crystal	system	theory	remark	result
hafnium substituting for zinc together with added hydrogen near the amorphous Al2O3/amorphous InGaZn4O7 interface	2.3 Å deep in a-InGaZn4O7, measured from interface 1	r²SCAN	one site in one model; one charge is only metastable; its depth differs with its charge; not checked against measurements	(+3/+2) charge transition level above the VBM of amorphous InGaZn4O7 3.85 eV
C on O's site near the interface of amorphous HfO2 on amorphous InGaZn4O7	0.2 Å into the amorphous HfO2 from interface 1	HISS	one site in one model; one charge is only metastable; includes a wider rearrangement of the stack; the same calculation in HSE06 missed its lab check	(+4/+3) charge transition level above the VBM of amorphous InGaZn4O7 4.63 eV; (+4/0) charge transition level above the VBM of amorphous InGaZn4O7 3.79 eV; (+2/+1) charge transition level above the VBM of amorphous InGaZn4O7 4.09 eV; (0/-1) charge transition level above the VBM of amorphous InGaZn4O7 4.67 eV; (0/-2) charge transition level above the VBM of amorphous InGaZn4O7 3.86 eV